| crystal | system | theory | remark | highest harmonic wavenumber of H [cm-1] | Bader charge of H [e] |
|---|---|---|---|---|---|
| interstitial H in amorphous In-Zn oxide (In:Zn = 1:3) | charge -1, with H bonded to Zn at 1.62 Å, Zn at 1.66 Å, Zn at 2.02 Å, and 2.37 Å from the nearest O | r2SCAN meta-GGA | a learned potential made the glass; this method's wavenumbers just missed their lab check | 1735 | -0.44 |
| an O vacancy holding one H in amorphous In-Zn oxide (In:Zn = 2:1) | charge -1, with H bonded to In at 1.92 Å, In at 1.95 Å, and 2.67 Å from the nearest O | r2SCAN meta-GGA | a learned potential made the glass; this method's wavenumbers just missed their lab check | 1165 | -0.47 |
| substitutional hydrogen on an oxygen site, H_O, in amorphous indium gallium zinc oxide (In:Ga:Zn = 1:3:2) | charge -1, with H bonded to Zn at 1.86 Å, In at 1.89 Å, and 2.38 Å from the nearest O | r2SCAN meta-GGA | a learned potential made the glass; this method's wavenumbers just missed their lab check | 1346 | -0.48 |
| an O vacancy holding one H in amorphous Ga-Zn oxide (Ga:Zn = 1:5) | charge +1, with H bonded to Ga at 1.65 Å, Zn at 1.79 Å, and 2.83 Å from the nearest O | r2SCAN meta-GGA | a learned potential made the glass; this method's wavenumbers just missed their lab check | 1655 | -0.45 |
| substitutional hydrogen on an oxygen site, H_O, in amorphous indium gallium zinc oxide (In:Ga:Zn = 3:1:1) | charge +1, with H bonded to In at 1.80 Å, In at 1.97 Å, Zn at 2.13 Å, and 2.37 Å from the nearest O | r2SCAN meta-GGA | a learned potential made the glass; this method's wavenumbers just missed their lab check | 1590 | -0.43 |
| H interstitial in an amorphous In-Ga mixed oxide (In:Ga = 2:1 by moles of metal) | charge -1, with H bonded to Ga at 1.58 Å, In at 2.28 Å, and 2.49 Å from the nearest O | r2SCAN meta-GGA | a learned potential made the glass; this method's wavenumbers just missed their lab check | 1786 | -0.41 |
| O vacancy holding one H in amorphous In-Ga-Sn-Zn oxide (In:Ga:Sn:Zn = 2:1:1:2) | charge -1, with H bonded to Zn at 1.67 Å, Ga at 1.74 Å, In at 2.18 Å, and 2.65 Å from the nearest O | r2SCAN meta-GGA | a learned potential made the glass; this method's wavenumbers just missed their lab check | 1488 | -0.48 |
| H interstitial in an amorphous In-Zn mixed oxide (In:Zn = 1:2 by moles of metal) | charge -1, with H bonded to Zn at 1.75 Å, In at 2.02 Å, In at 2.11 Å, and 2.53 Å from the nearest O | r2SCAN meta-GGA | a learned potential made the glass; this method's wavenumbers just missed their lab check | 1260 | -0.50 |
| interstitial H in amorphous InGaZnO4 (cooled at 3 K/ps) | charge -1, with H bonded to Zn at 1.65 Å, Zn at 1.82 Å, and 2.73 Å from the nearest O | r2SCAN meta-GGA | a learned potential made the glass; this method's wavenumbers just missed their lab check | 1446 | -0.43 |
| H interstitial in amorphous In-Sn-Zn-O (In:Sn:Zn = 1:1:1) | charge -1, with H bonded to Sn at 1.94 Å, In at 1.96 Å, and 2.55 Å from the nearest O | r2SCAN meta-GGA | a learned potential made the glass; this method's wavenumbers just missed their lab check | 1245 | -0.47 |
| an O vacancy holding one H in amorphous Ga2O3 | charge -1, with H bonded to Ga at 1.52 Å, and 2.53 Å from the nearest O | r2SCAN meta-GGA | a learned potential made the glass; this method's wavenumbers just missed their lab check | 2103 | -0.34 |
| H interstitial in an amorphous In-Ga mixed oxide (In:Ga = 1:1 by moles of metal) | charge -1, with H bonded to Ga at 1.55 Å, In at 2.29 Å, and 2.60 Å from the nearest O | r2SCAN meta-GGA | a learned potential made the glass; this method's wavenumbers just missed their lab check | 1910 | -0.40 |
| substitutional hydrogen on an oxygen site, H_O, in amorphous indium gallium zinc oxide (In:Ga:Zn = 1:1:2) | charge -1, with H bonded to Zn at 1.62 Å, Zn at 1.66 Å, In at 2.37 Å, and 2.86 Å from the nearest O | r2SCAN meta-GGA | a learned potential made the glass; this method's wavenumbers just missed their lab check | 1608 | -0.44 |
| interstitial H in amorphous In-Zn oxide (In:Zn = 1:1) | charge -1, with H bonded to In at 1.81 Å, and 2.62 Å from the nearest O | r2SCAN meta-GGA | a learned potential made the glass; this method's wavenumbers just missed their lab check | 1481 | -0.43 |
| H at an O vacancy site in amorphous In Zn oxide with In and Zn in the atomic ratio 1:5 | charge -1, with H bonded to Zn at 1.67 Å, Zn at 1.70 Å, and 2.59 Å from the nearest O | r2SCAN meta-GGA | a learned potential made the glass; this method's wavenumbers just missed their lab check | 1680 | -0.46 |
| substitutional hydrogen on an oxygen site, H_O, in amorphous indium gallium zinc oxide (In:Ga:Zn = 5:1:6) | charge -1, with H bonded to Ga at 1.59 Å, In at 2.19 Å, and 2.68 Å from the nearest O | r2SCAN meta-GGA | a learned potential made the glass; this method's wavenumbers just missed their lab check | 1724 | -0.43 |
| an O vacancy holding one H in amorphous Ga-Zn oxide (Ga:Zn = 1:1) | charge -1, with H bonded to Ga at 1.56 Å, Ga at 1.99 Å, and 2.52 Å from the nearest O | r2SCAN meta-GGA | a learned potential made the glass; this method's wavenumbers just missed their lab check | 1856 | -0.41 |
| hydrogen interstitial in a-In2O3 | charge -1, with H bonded to In at 1.82 Å, In at 2.03 Å, and 2.73 Å from the nearest O | r2SCAN meta-GGA | a learned potential made the glass; this method's wavenumbers just missed their lab check | 1522 | -0.43 |
| H interstitial in amorphous In-Ga-Zn-O (In:Ga:Zn = 2:3:1) | charge -1, with H bonded to In at 1.74 Å, and 2.67 Å from the nearest O | r2SCAN meta-GGA | a learned potential made the glass; this method's wavenumbers just missed their lab check | 1709 | -0.36 |
| substitutional hydrogen on an oxygen site, H_O, in amorphous indium gallium zinc oxide (In:Ga:Zn = 2:1:2) | charge +1, with H bonded to Ga at 1.61 Å, Zn at 1.86 Å, and 2.78 Å from the nearest O | r2SCAN meta-GGA | a learned potential made the glass; this method's wavenumbers just missed their lab check | 1739 | -0.43 |
| substitutional hydrogen on an oxygen site, H_O, in amorphous indium gallium zinc oxide (In:Ga:Zn = 4:1:1) | charge +1, with H bonded to In at 1.91 Å, In at 2.23 Å, and 2.62 Å from the nearest O | r2SCAN meta-GGA | a learned potential made the glass; this method's wavenumbers just missed their lab check | 1238 | -0.51 |
| substitutional hydrogen on an oxygen site, H_O, in amorphous indium tin zinc oxide (In:Sn:Zn = 3:1:2) | charge +1, with H bonded to In at 1.76 Å, In at 2.10 Å, and 2.35 Å from the nearest O | r2SCAN meta-GGA | a learned potential made the glass; this method's wavenumbers just missed their lab check | 1721 | -0.40 |
| H interstitial in amorphous In-Ga-Zn-O (In:Ga:Zn = 3:2:1) | charge -1, with H bonded to Ga at 1.67 Å, Zn at 1.69 Å, and 2.32 Å from the nearest O | r2SCAN meta-GGA | a learned potential made the glass; this method's wavenumbers just missed their lab check | 1580 | -0.46 |
| H interstitial in amorphous In-Ga-Zn-O (In:Ga:Zn = 1:3:6) | charge -1, with H bonded to Zn at 1.61 Å, Zn at 1.65 Å, and 2.55 Å from the nearest O | r2SCAN meta-GGA | a learned potential made the glass; this method's wavenumbers just missed their lab check | 1788 | -0.42 |
| H at an O vacancy site in amorphous In Ga oxide with In and Ga in the atomic ratio 1:2 | charge -1, with H bonded to Ga at 1.70 Å, In at 1.99 Å, and 2.50 Å from the nearest O | r2SCAN meta-GGA | a learned potential made the glass; this method's wavenumbers just missed their lab check | 1557 | -0.51 |
| an O vacancy holding one H in amorphous In-Ga-Zn oxide (In:Ga:Zn = 2:1:3) | charge -1, with H bonded to Zn at 1.67 Å, Zn at 1.78 Å, Zn at 2.18 Å, and 2.40 Å from the nearest O | r2SCAN meta-GGA | a learned potential made the glass; this method's wavenumbers just missed their lab check | 1448 | -0.46 |
| H interstitial in an amorphous In-Zn mixed oxide (In:Zn = 5:1 by moles of metal) | charge -1, with H bonded to Zn at 1.61 Å, and 2.79 Å from the nearest O | r2SCAN meta-GGA | a learned potential made the glass; this method's wavenumbers just missed their lab check | 1524 | -0.44 |
| substitutional hydrogen on an oxygen site, H_O, in amorphous indium gallium zinc oxide (In:Ga:Zn = 1:1:4) | charge -1, with H bonded to Ga at 1.56 Å, and 2.71 Å from the nearest O | r2SCAN meta-GGA | a learned potential made the glass; this method's wavenumbers just missed their lab check | 1895 | -0.41 |
| H at an O vacancy site in amorphous In Ga oxide with In and Ga in the atomic ratio 3:1 | charge +1, with H bonded to In at 1.89 Å, In at 1.97 Å, and 2.87 Å from the nearest O | r2SCAN meta-GGA | a learned potential made the glass; this method's wavenumbers just missed their lab check | 1439 | -0.46 |
| an O vacancy holding one H in amorphous In-Ga-Zn oxide (In:Ga:Zn = 1:4:1) | charge +1, with H bonded to Ga at 1.75 Å, In at 1.95 Å, and 2.61 Å from the nearest O | r2SCAN meta-GGA | a learned potential made the glass; this method's wavenumbers just missed their lab check | 1417 | -0.47 |
| an O vacancy holding one H in amorphous Ga-Zn oxide (Ga:Zn = 5:1) | charge -1, with H bonded to Ga at 1.54 Å, and 2.61 Å from the nearest O | r2SCAN meta-GGA | a learned potential made the glass; this method's wavenumbers just missed their lab check | 2002 | -0.38 |
| H interstitial in an amorphous Ga-Zn mixed oxide (Ga:Zn = 2:1 by moles of metal) | charge -1, with H bonded to Ga at 1.56 Å, Ga at 2.13 Å, and 2.38 Å from the nearest O | r2SCAN meta-GGA | a learned potential made the glass; this method's wavenumbers just missed their lab check | 1938 | -0.43 |